Calculated properties

formula; space group; system; theory; tin vacancy energy E_vac with the random-phase approximation (RPA) correction [eV]
L12 Pt3Sn; Pm-3m; v_Sn⁰ defect; r²SCAN with the RPA's correction; 3.01